{"compound": "freestanding Hf₀.₅Zr₀.₅O₂ membrane with (211) faces and 5 cation layers, derived from the antipolar orthorhombic Pbca polymorph", "system": "indexing cell: 10.0 × 5.2 × 5.1 Å, cation order: alternating Hf/Zr planes, biaxial strain: +3%, adsorbates: none", "method": "one-shot HSE06 on r²SCAN+rVV10 orbitals and geometries", "remark": "not checked against measurements", "E_rel of the parent bulk at equal strain (ref. unstrained bulk m-phase, P21/c) [meV per cation]": 125.6}